Calculated properties

| crystal | space group | functional | result |
|---|---|---|---|
| CaLiLuIn | F-43m | SevenNet-l3i5 (machine-learned potential) | polycrystalline shear modulus in the Voigt-Reuss-Hill approximation 14.56 GPa; polycrystalline Young's modulus (Hill) 38.87 GPa; C11 49.98 GPa; C12 33.93 GPa; C44 21.67 GPa; Poisson's ratio (Hill) 0.335 |
| InBP2 | R3m, rhombohedral | PET-OMAD-S (machine-learned potential) | polycrystalline shear modulus in the Voigt-Reuss-Hill approximation 44.53 GPa; polycrystalline Young's modulus (Hill) 114.3 GPa; C11 125.2 GPa; C12 50.12 GPa; C13 61.62 GPa; C33 230.3 GPa |
| SrPb2O2I2 | C2/m, monoclinic | vdW-DF-cx | polycrystalline shear modulus in the Voigt-Reuss-Hill approximation 13.36 GPa; polycrystalline Young's modulus (Hill) 34.23 GPa; Poisson's ratio (Hill) 0.282; longitudinal acoustic velocity (polycrystalline average) 2.577 km s⁻¹; transverse sound velocity vt of the polycrystalline aggregate 1.421 km s⁻¹ |
| Ba2AlTaO6 | Fm-3m, cubic | PET-OMAD-S+D3(BJ) (machine-learned potential) | polycrystalline shear modulus in the Voigt-Reuss-Hill approximation 105.2 GPa; polycrystalline Young's modulus (Hill) 263.0 GPa; C11 280.9 GPa; C12 123.0 GPa; C44 127.4 GPa; Poisson's ratio (Hill) 0.250 |
| AgHg2GaS4 | I-42m, tetragonal | GGA-PBEsol | polycrystalline shear modulus in the Voigt-Reuss-Hill approximation 18.31 GPa; polycrystalline Young's modulus (Hill) 50.26 GPa; C11 81.25 GPa; C12 59.14 GPa; C13 58.25 GPa; C33 77.21 GPa |
| Na5PS | P4/mmm, tetragonal | PET-OMat-S (machine-learned potential) | polycrystalline shear modulus in the Voigt-Reuss-Hill approximation 25.88 GPa; polycrystalline Young's modulus (Hill) 58.80 GPa; C11 57.76 GPa; C12 10.29 GPa; C13 12.12 GPa; C33 57.70 GPa |
| Nb7MoC4 | P3m1, trigonal | PET-MAD-S 1.6 (machine-learned potential) | polycrystalline shear modulus in the Voigt-Reuss-Hill approximation 68.92 GPa; polycrystalline Young's modulus (Hill) 186.3 GPa; maximum zone-centre vibrational frequency of the computational cell 618.1 1/cm; alloy formation enthalpy from the P-3m1 parent compounds Mo2C and Nb2C -4.903 meV/atom; Poisson's ratio (Hill) 0.352; longitudinal acoustic velocity (polycrystalline average) 6.183 km s⁻¹ |
| AlGa2P2Sb | Cm | GGA-PBEsol | polycrystalline shear modulus in the Voigt-Reuss-Hill approximation 42.11 GPa; polycrystalline Young's modulus (Hill) 105.8 GPa; Poisson's ratio (Hill) 0.256; empirically estimated Vickers hardness 6.358 GPa; longitudinal acoustic velocity (polycrystalline average) 5.489 km s⁻¹ |
| scheelite-type YAsO4 | - | MACE-MPA-0 (machine-learned potential) | polycrystalline shear modulus in the Voigt-Reuss-Hill approximation 62.30 GPa; polycrystalline Young's modulus (Hill) 163.2 GPa; C11 242.6 GPa; C12 115.0 GPa; C13 94.79 GPa; C33 204.4 GPa |
| AgSbSn2 | P4/mmm, tetragonal | PET-OMat-S (machine-learned potential) | polycrystalline shear modulus in the Voigt-Reuss-Hill approximation 6.94 GPa; polycrystalline Young's modulus (Hill) 19.92 GPa; C11 62.73 GPa; C12 47.63 GPa; C13 45.45 GPa; C33 55.26 GPa |
| In4Al2AsBi5 | P3m1, trigonal | GGA-PBEsol | polycrystalline shear modulus in the Voigt-Reuss-Hill approximation 18.62 GPa; polycrystalline Young's modulus (Hill) 48.41 GPa; C11 68.92 GPa; C12 26.97 GPa; C13 24.36 GPa; C33 73.68 GPa |
| In2TeMoO8 | Cmmm, orthorhombic | GGA-PBEsol | polycrystalline shear modulus in the Voigt-Reuss-Hill approximation 72.55 GPa; polycrystalline Young's modulus (Hill) 188.4 GPa; Poisson's ratio (Hill) 0.298; longitudinal acoustic velocity (polycrystalline average) 6.273 km s⁻¹; transverse sound velocity vt of the polycrystalline aggregate 3.364 km s⁻¹; Debye characteristic temperature from elastic data 481.4 K |